When Ca2AgAl7 [C222] is calculated with EV93, the density of states within about 0.4 eV of the Fermi energy is 0.270 states/eV per atom.
We ran HSE06 on In_Al (next to 12 Al) in AuAl7 [Fm-3m, no. 225] (1 in 56) (remark: doubtful) and found that its density of states within about 0.4 eV of the Fermi energy is 0.313 states/eV per atom.
When Zr3Ni4Si4 [Immm, no. 71] is calculated with r2SCAN+rVV10+SOC, the density of states within about 0.4 eV of the Fermi energy is 0.379 states/eV per atom.
When Pd_Fe in tetrataenite (NiFe) (12.5% Pd) is calculated with r2SCAN, the density of states within about 0.4 eV of the Fermi energy is 0.597 states/eV per atom, the electron spin polarization in an energy window around E_F is -57.46 %, the total magnetic moment per cell is 26.57 Bohr magnetons and the maximum atom-resolved spin moment is 3.162 Bohr magnetons.
When In3BiTe4 [Pmmn, no. 59] is calculated with HSE06, the density of states within about 0.4 eV of the Fermi energy is 0.412 states/eV per atom.
When neutral Al_Pt in SrPtCuAl5 [Imm2, no. 44] (32-atom cell) is calculated with r2SCAN+SOC, the density of states within about 0.4 eV of the Fermi energy is 0.256 states/eV per atom.
We ran r2SCAN on Ni_Co in CoPdCuSn [P3m1, no. 156] (1 in 9) and found that its density of states within about 0.4 eV of the Fermi energy is 0.839 states/eV per atom.
When Pt_Ir (6-fold site) in Ir3Ni5Si8 [Cm, no. 8] (1 in 6) is calculated with r2SCAN+SOC, the density of states within about 0.4 eV of the Fermi energy is 0.230 states/eV per atom.